Simulation summary

* monoclinic hafnia, silicon-niobium pair (Si_Hf–Nb_Hf), in its lowest form at each charge: r2SCAN (remark: its two charges lie on unlike sites or axes; not checked against measurements) trap level Et − Ev (0/-1) 3.64 eV, linear pressure coefficient of ε(0/-1) − E_VBM -20 meV/GPa, pressure coefficient of EC − ε(0/-1) 26 meV/GPa